compound & symmetry & functional & remark & enthalpy of formation [eV/atom] & experimental value \\
\hline
Cs2CuAlI6 & #123 & DFT-PBE & - & -0.93 & - \\
LaRh2InSb & I4mm & LAK & doubtful: it includes the strain energy of another functional's geometry & -0.69 & - \\
W2Mn3Si & #194 & DFT-PBE & - & -0.23 & - \\
Au2ClBr & Amm2 & DFT-PBEsol & - & 0.08 & - \\
anatase hafnia & #141 & DFT (LDA) & doubtful: it includes the strain energy of another functional's geometry & -3.93 & HfO2 (phase not stated): formation enthalpy -273.6 kcal/mol (298.15 K, combustion calorimetry) \\
WC-type tantalum mononitride & - & optB88-vdW & doubtful: it includes the strain energy of another functional's geometry & -1.35 & TaN (hexagonal): formation enthalpy -251 kJ/mol, or -1.3 eV/atom (298 K) \\
BaK2S2 & #164 & r2SCAN+D3(BJ) & - & -1.76 & - \\
ZrWO5 & #107 & DFT-PBEsol & doubtful: it includes the strain energy of another functional's geometry & -2.59 & - \\